First-principles data

- cubic W₅O₁₂ (space group P2₁3, No. 198): r²SCAN+U compression modulus 58 GPa
- CO (space group Pnma): r²SCAN+rVV10 heat of formation -0.3 eV/atom